Computed values

According to EAM (force field), Ti2Pt (I4/mmm) has an elastic constant C44 of 83.30 GPa, a Poisson's ratio (Hill average) of 0.408, a longitudinal speed of sound in a polycrystal of 4.429 km/s, a transverse speed of sound in a polycrystal of 1.749 km/s and an elastic Debye temperature of 229.7 K.
According to HSE06, the RbSrCl2Br(101) surface (P4/mbm) (7.0 Å film) (remark: doubtful: the cells may differ in a second way, such as a distortion that only some of them made, so their differences needn't come from the stated change) has a surface energy of 0.18 J/m2.
At the HSE06 level, a neutral germanium vacancy (VGe) in MgY<sub>2</sub>GeO<sub>6</sub> (#148) (relative to the pure elements, supercell of 40 atoms) (remark: doubtful: it includes the strain energy of another functional's geometry) shows a formation energy of 11.81 eV.
According to HSE12s, the (110) surface plane of Pd<sub>2</sub>AgGa (#123) (t<sub>film</sub> = 6.2 Å) (remark: doubtful) has a density of states within about 0.2 eV of the Fermi level of 0.241 states/eV per atom.
According to PBEsol, the (11-20) surface of Ge5S2Se2Te (R3m) (3.9 Å film) has an electron affinity of 3.97 eV.
At the HSE06 level, LaMn2SiN (Cmcm) (remark: not the ground state) shows a magnetic moment of 1.29 μB/atom.
According to r2SCAN, a neutral O vacancy (site 2 of 2) in LiFeTi2O6 (R3) (40-atom cell) (remark: not the ground state) has a net spin moment of the cell of 18 μB and a largest spin moment on one atom of 3.907 μB.
According to SevenNet-l3i5 (machine-learned potential), neutral antisite silicon on the magnesium sublattice (SiMg) in MgNiSi (#139) (relative to the pure elements, supercell of 30 atoms) has a formation energy of 0.42 eV.
According to PBEsol, neutral hydrogen at an interstitial site (H<sub>i</sub>) in Au<sub>2</sub>Al (#141) (30-atom supercell) has a density of states within about 0.4 eV of the Fermi level of 0.289 states/eV per atom.
At the LDA level, substitutional selenium on the fluorine site (SeF) (3-fold site) in KH<sub>4</sub>F<sub>5</sub> (#88) (1/20 substitution) shows a net spin moment of the cell of 1 μB.
According to r2SCAN, substitutional cadmium on the copper site (CdCu) in chalcopyrite copper gallium telluride (#122) (1/10 substitution) has a calculated widest gap near the Fermi level of 0.604 eV and a calculated gap between filled and empty levels of 0.000 eV. Experiment gives undoped CuGaTe2 (chalcopyrite, I-42d) a band gap of 1.23 eV.
At the r2SCAN level, ordered Sr<sub>0.7</sub>Ca<sub>0.3</sub> (#12) shows a formation energy of 0.01 eV/atom.
According to HSE06, substitutional sulfur on the nitrogen site (SN) in δ′-dititanium nitride (#141) (1/10 substitution) has a density of states within about 0.4 eV of the Fermi level of 0.321 states/eV per atom.
At the r2SCAN+SOC level, the (11-20) surface plane of La<sub>2</sub>RhSe (#166) (t<sub>film</sub> = 6.2 Å) shows a work function of 3.01 eV.
According to PBEsol, a (100) slab of BaPt<sub>2</sub>Ga<sub>2</sub> (approximately 9 Å thick) has a work function of 3.47 eV.
According to HSE06, substitutional zinc on the platinum site (ZnPt) in Ti<sub>2</sub>Pt<sub>2</sub>Pd (#127) (1/12 substitution) has a substitution energy of 1.76 eV.